Q: What does transition-state theory on ωB97M-V//r2SCAN+rVV10 (no better than guessing on published processes) give for the initial uptake of (cyclopentadienyl)tris(dimethylamido)hafnium with no inhibitor on a-Si<sub>3</sub>N<sub>4</sub> (4.3 NH<sub>2</sub>/nm², 4.3 NH/nm²) vs. a-SiO<sub>2</sub> (4.1 OH/nm²) (precursor partial pressure 10 Pa) (remark: r2SCAN+rVV10 missed its lab check on sticking probabilities; first steps on ideal surfaces, not a film's selectivity; one patch of a glass that a learned potential made; the slab has a lower form; this approach missed its lab check on selectivity; uptake on Si3N4 may be too low)?
A: The log10(R_Si<sub>3</sub>N<sub>4</sub>/R_SiO<sub>2</sub>) for uptake at 150 °C is -1.9, the log10(R_Si<sub>3</sub>N<sub>4</sub>/R_SiO<sub>2</sub>) for uptake at 250 °C is -3.1 and the log10(R_Si<sub>3</sub>N<sub>4</sub>/R_SiO<sub>2</sub>) for uptake at 350 °C is -3.9.